Calculated properties

Compound; Symmetry; Method; Theoretical DD-RSH-CAM Eg(min. direct) − Eg(fundamental) [eV]
Au3CsS2; R-3m, No. 166; DD-RSH-CAM with spin-orbit coupling; 0.11
Li2N2Zr; P-3m1, No. 164; DD-RSH-CAM with spin-orbit coupling; 0.77